DFT results

[r²SCAN0] anhydrite (CaSO4) (space group Cmcm): enthalpy of formation = -2.44 eV per atom [measured: formation enthalpy = -1425.2 kJ/mol (single crystal, 298 K)]
[r²SCAN+rVV10] Hf5NiSb3 (space group P6_3/mcm): enthalpy of formation = -0.61 eV per atom
[r2SCAN] α-La2W2O9, V_W×, W-rich: E_form = 12.77 eV
[r2SCAN] cubic Laves phase PrPt2 (remark: 4f moments left out): total magnetic moment per atom = 0.00 μ_B/atom
[r2SCAN] Cd2SiO4(3-1-21) surface (space group R-3) (remark: perhaps lowered by a distortion): surface formation energy = 0.98 J m⁻²
[PBEsol] Ba2NiScPO3 (space group P4/nmm): enthalpy of formation = -2.45 eV per atom
[r²SCAN+rVV10] BaIr2Sn2 (space group P4/nmm): cell volume per atom = 22.9 A^3/atom
[r2SCAN] Y2SbSe (space group R-3m): total magnetic moment per atom = 0.00 μ_B/atom
[r²SCAN+rVV10] K4CdO3 (space group Cc): total magnetic moment per atom = 0.00 μ_B/atom
[PBEsol] In2GeTe (space group I-42d), compare: mixture: GGA-PBEsol atomic volume = 32.24 A^3/atom, E_form at the PBEsol level = -0.103 eV per atom
[r2SCAN] Pb16Zn4Ti4Nb7AsO48(010) surface (space group Cm) (remark: perhaps lowered by a distortion): surface formation energy = 1.01 J m⁻²
[r2SCAN] Sc3SiN (space group P4/mbm): proportion of the equilibrium crystal habit covered by {001} faces = 14.2 %